Simulation summary

1. amorphous indium zinc oxide with an atomic In:Zn ratio of 2:1, In atom (bonded to 6 O at 2.14 to 2.32 Å), defect-free, quenched sample 6: HSE06 on r²SCAN geometries (remark: such values missed their lab check, which had only other elements; a learned potential made the glass) indium-115 quadrupolar coupling C_Q 184 MHz
2. amorphous In-Ga-Zn oxide (In:Ga:Zn = 5:1:3), In atom (neighbours O at 2.02, 2.07, 2.26 and 2.27 Å; H at 1.79 Å; nearest metal Zn at 3.31 Å; 1.79 Å from the defect) at an O vacancy holding two H (charge +2; as one H on metal and a hydroxyl; the missing O was bonded to 2 In, 1 Ga and 1 Zn; nearest metals In at 2.2 Å, Zn at 2.2 Å, In at 2.3 Å, Ga at 2.3 Å and In at 3.4 Å): LAK on r²SCAN geometries (remark: such values missed their lab check, which had only other elements; a learned potential made the glass) indium-115 quadrupolar coupling C_Q 247 MHz, EFG asymmetry parameter η 0.06
3. amorphous indium gallium oxide with an atomic In:Ga ratio of 2:1, In atom (bonded to 5 O; 3.91 Å from the defect) at an O vacancy with one H 4.4 Å away (charge +1; as H on metal; the missing O was bonded to 1 In and 2 Ga; the metals nearest to the vacant site are Ga at 2.1 Å, Ga at 2.5 Å, In at 2.7 Å, In at 3.1 Å and Ga at 3.2 Å): HSE06 on r²SCAN geometries (remark: such values missed their lab check, which had only other elements; a learned potential made the glass) indium-115 quadrupolar coupling C_Q 226 MHz
4. amorphous In-Ga-Zn oxide (In:Ga:Zn = 1:4:1), In atom (neighbours O at 2.05, 2.08, 2.12, 2.19 and 2.26 Å; nearest metal Zn at 3.04 Å; 2.79 Å from the defect) at an O vacancy (charge +2; the missing O was bonded to 2 In and 1 Ga; nearest metals In at 2.3 Å, Ga at 2.7 Å, In at 2.8 Å, Ga at 3.1 Å and Ga at 3.3 Å): LAK on r²SCAN geometries (remark: such values missed their lab check, which had only other elements; a learned potential made the glass) indium-115 quadrupolar coupling C_Q 169 MHz, EFG asymmetry parameter η 0.32
5. amorphous indium gallium oxide with an atomic In:Ga ratio of 1:1, In atom (bonded to 5 O; to 6 O without the defect; 3.68 Å from the defect) at an O vacancy with one H 3.7 Å away (charge -1; as H on metal; the missing O was bonded to 1 In and 2 Ga; the metals nearest to the vacant site are In at 1.5 Å, In at 2.0 Å, In at 2.4 Å, In at 3.3 Å and Ga at 3.3 Å): LAK on r²SCAN geometries (remark: such values missed their lab check, which had only other elements; a learned potential made the glass; it may ionize in a larger cell; metals trap two of the electrons, and in HSE06 such forms are almost never as stable as charge +1) indium-115 quadrupolar coupling C_Q 273 MHz
6. In2O3 in the amorphous phase, In atom (bonded to 4 O; to 5 O without the defect; 2.43 Å from the defect) at an O vacancy (charge +2; the missing O was bonded to 3 In; nearest metals In at 2.3 Å, In at 2.4 Å, In at 3.3 Å, In at 3.4 Å and In at 4.0 Å): r2SCAN (remark: such values missed their lab check, which had only other elements; a learned potential made the glass; includes a lasting rearrangement of the glass) indium-115 quadrupolar coupling C_Q 129 MHz, EFG asymmetry parameter η 0.24
7. amorphous In-Zn oxide (In:Zn = 5:1), In atom (bonded to 5 O at 2.09 to 2.22 Å) (the lower in coupling of 2 such), defect-free, quenched sample 6: r2SCAN (remark: such values missed their lab check, which had only other elements; a learned potential made the glass) indium-115 quadrupolar coupling C_Q 130 MHz, EFG asymmetry parameter η 0.86
8. amorphous indium gallium oxide with an atomic In:Ga ratio of 1:2, In atom (bonded to 5 O; to 6 O without the defect; 3.54 Å from the defect) at an O vacancy (charge 0; the missing O was bonded to 2 Ga; nearest metals Ga at 1.6 Å, Ga at 1.7 Å, Ga at 2.6 Å, In at 3.3 Å and In at 3.5 Å): HSE06 on r²SCAN geometries (remark: such values missed their lab check, which had only other elements; a learned potential made the glass) indium-115 quadrupolar coupling C_Q 300 MHz
9. amorphous In-Ga-Zn oxide (In:Ga:Zn = 1:3:2), In atom (bonded to 4 O; to 5 O without the defect; 2.35 Å from the defect) at an O vacancy holding one H (charge +1; as H on metal; the missing O was bonded to 2 In, 1 Ga and 1 Zn; nearest metals In at 2.0 Å, Zn at 2.1 Å, In at 2.4 Å, Ga at 3.0 Å and Ga at 3.3 Å): r2SCAN (remark: such values missed their lab check, which had only other elements; a learned potential made the glass) indium-115 quadrupolar coupling C_Q 253 MHz, EFG asymmetry parameter η 0.82
10. a-InGaZnO (In:Ga:Zn = 3:1:1), In atom (bonded to 5 O; 2.90 Å from the defect) at interstitial H (charge -1; as a hydroxyl; nearest metals Zn at 2.6 Å, In at 2.9 Å, In at 2.9 Å, Ga at 3.0 Å and In at 3.1 Å): r2SCAN (remark: such values missed their lab check, which had only other elements; a learned potential made the glass; it may ionize in a larger cell; metals trap two of the electrons, and in HSE06 such forms are almost never as stable as charge +1) indium-115 quadrupolar coupling C_Q 235 MHz, EFG asymmetry parameter η 0.62
11. a-InGaZnO (In:Ga:Zn = 3:2:1), In atom (bonded to 5 O; to 6 O without the defect; 2.07 Å from the defect) at an O vacancy (charge 0; the missing O was bonded to 4 In; nearest metals In at 1.7 Å, In at 2.1 Å, In at 2.1 Å, In at 2.3 Å and Ga at 3.3 Å): LAK on r²SCAN geometries (remark: such values missed their lab check, which had only other elements; a learned potential made the glass) indium-115 quadrupolar coupling C_Q 233 MHz
12. a-InGaZnO (In:Ga:Zn = 2:3:1), In atom (bonded to 6 O; 3.58 Å from the defect) at interstitial H (charge +1; as a hydroxyl; nearest metals Ga at 2.4 Å, Ga at 2.5 Å, Ga at 3.2 Å, Ga at 3.2 Å and In at 3.5 Å): HSE06 on r²SCAN geometries (remark: such values missed their lab check, which had only other elements; a learned potential made the glass; includes a lasting rearrangement of the glass) indium-115 quadrupolar coupling C_Q -282 MHz
13. amorphous In-Ga oxide (In:Ga = 3:1), In atom (bonded to 6 O; 2.76 Å from the defect) at interstitial H (charge -1; as a hydroxyl; nearest metals Ga at 2.7 Å, Ga at 2.7 Å, In at 2.8 Å, In at 2.8 Å and Ga at 3.2 Å): LAK on r²SCAN geometries (remark: such values missed their lab check, which had only other elements; a learned potential made the glass; metals trap two of the electrons, and in HSE06 such forms are almost never as stable as charge +1; includes a lasting rearrangement of the glass) indium-115 quadrupolar coupling C_Q -195 MHz
14. amorphous In-Ga-Zn oxide (In:Ga:Zn = 2:1:3), In atom (bonded to 5 O; 2.32 Å from the defect) at interstitial H (charge -1; as a hydroxyl; nearest metals In at 2.3 Å, In at 2.5 Å, Zn at 2.5 Å, Zn at 2.6 Å and Zn at 2.7 Å): r2SCAN (remark: such values missed their lab check, which had only other elements; a learned potential made the glass; metals trap two of the electrons, and in HSE06 such forms are almost never as stable as charge +1) indium-115 quadrupolar coupling C_Q 127 MHz, EFG asymmetry parameter η 0.56
15. a-InGaZnO (In:Ga:Zn = 1:1:4), In atom (bonded to 6 O; 3.96 Å from the defect) at an O vacancy holding one H (charge -1; as H on metal; the missing O was bonded to 1 Ga and 2 Zn; nearest metals Zn at 1.4 Å, Ga at 1.8 Å, Zn at 2.0 Å, Zn at 3.4 Å and In at 3.6 Å): HSE06 on r²SCAN geometries (remark: such values missed their lab check, which had only other elements; a learned potential made the glass; it may ionize in a larger cell; metals trap two of the electrons, and in HSE06 such forms are almost never as stable as charge +1) indium-115 quadrupolar coupling C_Q 243 MHz
16. a-InGaZnO (In:Ga:Zn = 10:1:1), In atom (bonded to 5 O; 3.83 Å from the defect) at interstitial H (charge +1; as a hydroxyl; nearest metals In at 2.8 Å, In at 2.9 Å, In at 2.9 Å, In at 3.0 Å and In at 3.0 Å): HSE06 on r²SCAN geometries (remark: such values missed their lab check, which had only other elements; a learned potential made the glass; includes a lasting rearrangement of the glass) indium-115 quadrupolar coupling C_Q 273 MHz
17. amorphous In-Ga-Zn oxide (In:Ga:Zn = 2:1:2), In atom (with a share of the trapped electrons; neighbours O at 2.28, 2.29, 2.34 and 2.42 Å; H at 2.30 Å; nearest metal Zn at 2.81 Å; 1.68 Å from the defect) at an O vacancy with one H 2.1 Å away (charge -1; as H on metal; the missing O was bonded to 3 In and 1 Zn; the metals nearest to the vacant site are Zn at 1.7 Å, In at 1.7 Å, In at 2.1 Å, In at 2.6 Å and Zn at 3.6 Å): LAK on r²SCAN geometries (remark: such values missed their lab check, which had only other elements; a learned potential made the glass; it may ionize in a larger cell; metals trap two of the electrons, and in HSE06 such forms are almost never as stable as charge +1) indium-115 quadrupolar coupling C_Q -247 MHz, EFG asymmetry parameter η 0.34
18. amorphous In-Zn oxide (In:Zn = 1:1), In atom (bonded to 4 O; 3.90 Å from the defect) at an O vacancy holding two H (charge 0; as two H on metals; the missing O was bonded to 3 In; nearest metals In at 1.9 Å, In at 2.3 Å, In at 2.4 Å, Zn at 3.2 Å and Zn at 3.3 Å): HSE06 on r²SCAN geometries (remark: such values missed their lab check, which had only other elements; a learned potential made the glass; includes a lasting rearrangement of the glass) indium-115 quadrupolar coupling C_Q -329 MHz
19. amorphous indium zinc oxide with an atomic In:Zn ratio of 1:3, In atom (bonded to 5 O; 2.94 Å from the defect) at an O vacancy holding one H (charge -1; as H on metal; the missing O was bonded to 1 In and 3 Zn; nearest metals In at 1.5 Å, Zn at 1.8 Å, Zn at 1.9 Å, Zn at 2.2 Å and In at 3.3 Å): HSE06 on r²SCAN geometries (remark: such values missed their lab check, which had only other elements; a learned potential made the glass; it may ionize in a larger cell; metals trap two of the electrons, and in HSE06 such forms are almost never as stable as charge +1) indium-115 quadrupolar coupling C_Q -230 MHz
20. amorphous In-Ga-Zn oxide (In:Ga:Zn = 4:1:1), In atom (bonded to 6 O; 3.85 Å from the defect) at an O vacancy (charge 0; the missing O was bonded to 4 In; nearest metals In at 1.9 Å, In at 2.2 Å, In at 2.3 Å, In at 2.7 Å and In at 3.9 Å): r2SCAN (remark: such values missed their lab check, which had only other elements; a learned potential made the glass) indium-115 quadrupolar coupling C_Q -198 MHz, EFG asymmetry parameter η 0.69
21. amorphous indium zinc oxide with an atomic In:Zn ratio of 1:2, In atom (bonded to 6 O; to 5 O without the defect; 3.58 Å from the defect) at interstitial H (charge -1; as a hydroxyl; nearest metals In at 2.4 Å, Zn at 2.5 Å, Zn at 2.5 Å, In at 2.6 Å and Zn at 3.4 Å): HSE06 on r²SCAN geometries (remark: such values missed their lab check, which had only other elements; a learned potential made the glass; it may ionize in a larger cell; metals trap two of the electrons, and in HSE06 such forms are almost never as stable as charge +1) indium-115 quadrupolar coupling C_Q -312 MHz
22. amorphous In-Ga-Zn oxide (In:Ga:Zn = 5:1:6), In atom (bonded to 5 O; 2.76 Å from the defect) at an O vacancy holding one H (charge +1; as H on metal; the missing O was bonded to 3 In and 1 Zn; nearest metals Zn at 2.0 Å, In at 2.3 Å, In at 2.4 Å, In at 2.8 Å and In at 2.8 Å): LAK on r²SCAN geometries (remark: such values missed their lab check, which had only other elements; a learned potential made the glass; the sign means little, as η is near 1) indium-115 quadrupolar coupling C_Q -151 MHz